DFT results

At the r2SCAN with HSE06 band edges level, a tin-site vacancy in Sn3GeO8 in Immm (site 4f at 0.25 0.5 0) (remark: further charges may be stable) shows an unpaired-electron count n_unp at a net charge of +1 of 1, an unpaired-electron count n_unp at a net charge of 0 of 0.00, an unpaired-electron count n_unp at a net charge of -1 of 1, an unpaired-electron count n_unp at a net charge of -2 of 2, an unpaired-electron count n_unp at a net charge of -3 of 1 and an unpaired-electron count n_unp at a net charge of -4 of 0.00. At the r2SCAN with HSE06 band edges level, a boron-site vacancy in BaHfB2O6 in R-3c (remark: further charges may be stable) shows an unpaired-electron count n_unp at a net charge of +2 of 1, an unpaired-electron count n_unp at a net charge of +1 of 0.00, an unpaired-electron count n_unp at a net charge of -1 of 0.00, an unpaired-electron count n_unp at a net charge of -2 of 1 and an unpaired-electron count n_unp at a net charge of -3 of 0.00. At the r2SCAN+rVV10 with HSE06 band edges level, an oxygen substitutional on bromine in Nb3SBr7 in P3m1 (site 3d at 0.83 0.17 0.73) shows an unpaired-electron count n_unp at a net charge of +1 of 0.00, an unpaired-electron count n_unp at a net charge of 0 of 1 and an unpaired-electron count n_unp at a net charge of -1 of 0.00. According to r2SCAN with HSE06 band edges, N vacancy in MgCN2 in R-3m (remark: further charges may be stable) has an unpaired-electron count n_unp at a net charge of +1 of 0.00 and an unpaired-electron count n_unp at a net charge of 0 of 1.